Within r2SCAN molecular dynamics, one impact of a neutral 50 eV Ar atom on dimerized Si(100) (2×1) with a single F chemisorbed on every dimer atom (75° off-normal incidence, trajectory 0.63 Å from F sitting 1.5 Å above the top and 1.83 Å from F sitting 1.5 Å above the top, 0 K substrate, depths referenced to the uppermost host atom, positive downward, negative above it) (remark: one trajectory, not a mean) is found to have a kinetic energy of the projectile (at 0.8 fs) of 50.01 eV, a kinetic energy of the projectile (at 5 fs) of 50.00 eV, a kinetic energy of the projectile (at 9.2 fs) of 50.00 eV, a kinetic energy of the projectile (at 13.4 fs) of 50.02 eV, a kinetic energy of the projectile (at 17.6 fs) of 50.06 eV and a kinetic energy of the projectile (at 21.7 fs) of 50.08 eV. One impact of a neutral 25 eV Ar atom on hydroxylated monoclinic HfO2(001), with 7.6 bridging OH per nm², after adding 7.6 HF per nm² (normal-incidence trajectory, lateral offset 1.80 Å from H (0.1 Å above top) and 0.96 Å from F (0.9 Å below top), T = 0 K, evaluated when the force on the projectile is greatest) was studied in r2SCAN molecular dynamics (remark: the total energy wasn't well conserved; one trajectory, not a mean), where its kinetic energy of the projectile equals 13.45 eV.